DFT results

DFT (r2SCAN) predicts that thenardite (Na2SO4) (Fddd) (at 300 K) has a median free path (heat carriers) of 6.5 nm, a median speed (heat carriers) of 2.5 km/s and a median lifetime (heat carriers) of 2.5 ps. DFT (r2SCAN) predicts that KGaP4O12 (C2/m) (at 300 K) has a median free path (heat carriers) of 5.3 nm, a median speed (heat carriers) of 2.4 km/s and a median lifetime (heat carriers) of 2.3 ps. DFT (r2SCAN) predicts that moganite-type AlPO4 (at 600 K) has a median free path (heat carriers) of 11 nm and a median lifetime (heat carriers) of 3.8 ps. r2SCAN+U predicts that Sm2Co(SO4)2(TeO3)2 (P-1) (at 300 K) has a median free path (heat carriers) of 22 nm, a median speed (heat carriers) of 2.3 km/s and a median lifetime (heat carriers) of 8.7 ps. DFT (r2SCAN) predicts that Cs2Al2O(AsO4)2 (P-1) (at 300 K) has a median free path (heat carriers) of 3.6 nm. r2SCAN+U predicts that CaMnP4O12 (C2/c) (at 300 K) has a median free path (heat carriers) of 3.0 nm and a median lifetime (heat carriers) of 1.9 ps. DFT (r2SCAN) gives the cobalt zirconium chloride CoZr6Cl15 (Im-3m) (at 300 K) a median free path (heat carriers) of 58 nm, a median speed (heat carriers) of 2.1 km/s and a median lifetime (heat carriers) of 23 ps. DFT (r2SCAN) gives CsMn(CN)3 (Fm-3m) (at 600 K) a median free path (heat carriers) of 3.5 nm and a median lifetime (heat carriers) of 0.77 ps. DFT (r2SCAN) predicts that Ni2W(CN)8 (I4/mcm) (at 300 K) has a median free path (heat carriers) of 39 nm and a median lifetime (heat carriers) of 14 ps. DFT (r2SCAN) gives K3Y(BO3)2 (Pnnm) (at 300 K) a median free path (heat carriers) of 2.1 nm and a median lifetime (heat carriers) of 0.94 ps. DFT (r2SCAN) predicts that CsZr2(AsO4)3 (R-3c) (at 300 K) has a median free path (heat carriers) of 3.9 nm and a median lifetime (heat carriers) of 1.9 ps. DFT (r2SCAN) predicts that AgSc(SeO4)2 (C2/m) (at 300 K) has a median free path (heat carriers) of 1.7 nm and a median lifetime (heat carriers) of 0.88 ps. DFT (r2SCAN) gives Rb2ScSi4O10F (I4/m) (at 300 K) a median free path (heat carriers) of 3.3 nm and a median lifetime (heat carriers) of 2.2 ps. DFT (r2SCAN) predicts that PdS2O7 (P21/c) (at 300 K) has a median free path (heat carriers) of 33 nm and a median lifetime (heat carriers) of 12 ps. DFT (r2SCAN) predicts that BaMgP2O7 (P21/c) (at 300 K) has a median free path (heat carriers) of 21 nm and a median lifetime (heat carriers) of 6.5 ps. DFT (r2SCAN) gives the barium bismuth scandium oxide Ba2BiScO6 (Fm-3m) (at 300 K) a median free path (heat carriers) of 5.1 nm, a median speed (heat carriers) of 2.9 km/s and a median lifetime (heat carriers) of 2.9 ps. r2SCAN+rVV10 gives SiH (P-3m1) (at 300 K) a median free path (heat carriers) of 27 nm, a median speed (heat carriers) of 4.1 km/s and a median lifetime (heat carriers) of 6.7 ps. r2SCAN+rVV10 gives ZnS2O6F2 (P-3) (at 300 K) a median free path (heat carriers) of 8.9 nm. DFT (r2SCAN) gives CuInO(PO4) (Pnma) (at 600 K) a median free path (heat carriers) of 18 nm and a median lifetime (heat carriers) of 4.1 ps. DFT (r2SCAN) gives Ba5B4O10F2 (C2/c) (at 300 K) a median free path (heat carriers) of 7.8 nm and a median lifetime (heat carriers) of 4.0 ps. r2SCAN+U predicts that Ba4MnSb3O12 (Im-3m) (at 600 K) has a median free path (heat carriers) of 8.7 nm, a median speed (heat carriers) of 2.9 km/s and a median lifetime (heat carriers) of 3.4 ps. DFT (r2SCAN) gives ziesite (Cu2V2O7) (at 300 K) a median free path (heat carriers) of 7.4 nm and a median lifetime (heat carriers) of 3.2 ps. DFT (r2SCAN) gives skutterudite CeFe4P12 (at 300 K) a median free path (heat carriers) of 45 nm, a median speed (heat carriers) of 3.6 km/s and a median lifetime (heat carriers) of 14 ps. DFT (r2SCAN) predicts that KAlP4O12 (C2/m) (at 300 K) has a median free path (heat carriers) of 4.5 nm and a median lifetime (heat carriers) of 2.1 ps.